SmTlTe2 (R-3m) was studied in rMS-RPBEl, where its electronic DOS in a window of about ±0.2 eV centered on the Fermi energy equals 1.312 states/eV per atom, its mean Fermi velocity ⟨vF⟩ equals 1.412 10⁵ m/s, its spin polarization ratio near the Fermi energy equals 84.96 % and its highest spin moment of any atom equals 5.289 Bohr magnetons. rock-salt YSb (Fm-3m, #225) (constrained to the USb lattice) was studied in DFT (r2SCAN), where its electronic DOS in a window of about ±0.2 eV centered on the Fermi energy equals 0.100 states/eV per atom. In3Lu4Ga (P4/mmm) was studied in DFT (LDA), where its electronic DOS in a window of about ±0.2 eV centered on the Fermi energy equals 0.744 states/eV per atom. Mg4Au3In (P4/mmm, #123) was studied in SCAN+rVV10, where its electronic DOS in a window of about ±0.2 eV centered on the Fermi energy equals 0.289 states/eV per atom. Within DFT (r2SCAN), Ta3Co5 (Cmmm, #65) (pressure: 16 GPa) is found to have an electronic DOS in a window of about ±0.2 eV centered on the Fermi energy of 0.796 states/eV per atom. Within r²SCAN+D3(BJ), NbZrSe2Te2 (C2/m, #12) is found to have an electronic DOS in a window of about ±0.2 eV centered on the Fermi energy of 0.469 states/eV per atom, a Voigt–Reuss–Hill shear modulus of 24.66 GPa, an isotropic Young's modulus in the Voigt–Reuss–Hill (VRH) scheme of 59.14 GPa and a νH of 0.199. Pt7In3 (C2/m, #12) (uniaxial ε_[010] = +1.6%, ε⊥ = 0) was studied in DFT (r2SCAN), where its electronic DOS in a window of about ±0.2 eV centered on the Fermi energy equals 0.528 states/eV per atom, its strain energy equals 3.347 meV atom⁻¹ and its uniaxial stress (tension positive) equals 3.960 GPa. Zr2CoNiSi2 (C2/m) was studied in DFT-PBEsol, where its electronic DOS in a window of about ±0.2 eV centered on the Fermi energy equals 0.568 states/eV per atom.